Computed values

WC gives Fe2SnTa in #225 (remark: not the ground state) an electronic DOS in a window of about ±0.4 eV centered on the Fermi energy of 0.768 states/eV per atom, a spin polarization near E_F of 45.67 % and a largest on-site spin moment of 0.678 μ_B. r2SCAN+rVV10 gives CrSe4SnZn in #74 an electronic DOS in a window of about ±0.4 eV centered on the Fermi energy of 0.332 states/eV per atom, a spin polarization near E_F of 29.74 % and a largest on-site spin moment of 3.184 μ_B. r2SCAN predicts that a Pb_Sn center in NbS6Sn2 in #12 (1 out of 12) (remark: doubtful: the cells may differ in a second way, such as a distortion that only some of them made, so their differences needn't come from the stated change) has an electronic DOS in a window of about ±0.4 eV centered on the Fermi energy of 0.236 states/eV per atom. PBEsol gives a Vac_Mn^{0} center (10-fold site) in Fe4Mn8Y in #139 (vs. pure elements, 26 atoms/cell) (remark: doubtful: it relaxed to a cell whose proportions differ from the given one's by over 8%) an E_f of 1.61 eV.